r2SCAN gives InScTe2 (P-3m1, trigonal) (1 + 1 superlattice) a density ρ of 5.463 g/cc, an avg. NN distance rNN of 3.074 angstrom, an a of 4.217 angstrom, a unit-cell parameter c of 8.191 angstrom, a mean interatomic distance between scandium and its 6 nearest neighbouring atoms of 2.954 angstrom and a mean interatomic distance between indium and its 6 nearest neighbouring atoms of 3.435 angstrom.